r²SCAN+U run on BaMn2O(PO4)2 [Pnma] finished: net magnetization = 0.00 μB/atom